r²SCAN+rVV10 predicts that the (101) surface of C9H7AgBF4N7 (P21/m) (ending in 2 F over F, B, 4 H and 4 C) has a change in distance of the outermost F atoms from the slab midplane on relaxation of -0.34 Å.
r2SCAN gives the (1 0 0) surface plane of Y$_3$Co$_2$Ge$_3$ (Cmcm, No. 63) (top layer Y$_3$Co$_2$Ge$_3$, then Y$_3$Co$_2$Ge$_3$) a change in distance of the outermost Y atoms from the slab midplane on relaxation of -0.03 Å and a change in distance of the outermost Co atoms from the slab midplane on relaxation of -0.07 Å.